At the r2SCAN+rVV10 level, the (10-10) surface plane of hexagonal Cs3In2Br9 in #194 (terminated by half a plane of Cs, with Br beneath, from the bulk band edges) shows an electron affinity of 3.64 eV.
At the r2SCAN+rVV10 level, the (110) surface plane of orthorhombic Ni(O2)2F2 in #29 (O-terminated, with O and O beneath, from the bulk band edges) shows an electron affinity of 5.66 eV.
According to HSE06, the (001) surface of KY2CuS4 in Cmcm (ending in half a plane of KCuS over S, from the bulk band edges) has an electron affinity of 3.33 eV.
According to HSE06, the (100) surface plane of monoclinic In2F3 in #12 (In-terminated, with F beneath, from the bulk band edges) has an electron affinity of 3.25 eV.
According to HSE06, the (101) surface plane of tetragonal Cu2InAlS4 in #82 (Cu-terminated, with S and Cu beneath, from the bulk band edges) has an electron affinity of 3.99 eV.
At the r2SCAN+U level, the (111) surface plane of monoclinic Y2MgMnO6 in #12 (O-terminated, with O and O beneath, from the bulk band edges) shows an electron affinity of 3.57 eV.
At the HSE06 level, the (100) surface plane of tetragonal CuMgZnF6 in #102 (terminated by 3 F, with CuMgZn beneath, from the bulk band edges) shows an electron affinity of 4.82 eV.
According to HSE06, the (110) surface of Ca3Ni2O7 in Cmc21 (ending in O (out of CaO) over Ca (out of CaO) and O, from the bulk band edges) has an electron affinity of 5.95 eV.
According to r2SCAN+U, the (110) surface plane of cubic perovskite potassium nickel trifluoride (terminated by half a plane of F, with KNiF beneath, from the bulk band edges) has an electron affinity of 3.10 eV.
At the r2SCAN+rVV10 level, the (0001) surface plane of rhombohedral Cu3TaTe3Se in #160 (Ta-terminated, with 3 Te beneath, from the bulk band edges) shows an electron affinity of 2.88 eV.
At the HSE06 level, the (111) surface plane of cubic calcium hexafluorotitanate in #225 (terminated by half a plane of Ca, with 3 F beneath, from the bulk band edges) shows an electron affinity of 4.72 eV.
According to HSE06, the (010) surface plane of brannerite-type magnesium metavanadate in #12 (MgV2O6-terminated, with MgV2O6 beneath, from the bulk band edges) has an electron affinity of 4.09 eV.